Computed values

Sr2MgCd3In2Sn2 (space group C2) was studied in vdW-DF-cx (remark: doubtful: it includes the strain energy of another functional's geometry), where its energy relative to the composition-weighted average of SrMg2InSn and SrCd2InSn in their I4mm forms equals -5.711 meV/atom.